{"compound": "α-cristobalite SiO2(101) with 4.9 single silanols per nm²", "system": "band of the antisymmetric C-H stretch of CH3 bonded to N (the higher in wavenumber of 2 such; 6 modes per cell) at the reacting site after the step Ge-O-H* + Hf(NMe2)4 → Ge-O-Hf(NMe2)3* + HNMe2 (earlier: GeCl4 binds at O-H and loses Cl as HCl, then H2O replaces the grafted group's Cl with OH, releasing HCl (three times)), 1.6 nm² cell", "method": "GGA-PBEsol", "remark": "not checked against measurements; the product may have lower forms", "integrated IR absorption intensity per cell, polarised along the surface normal [km/mol]": 13}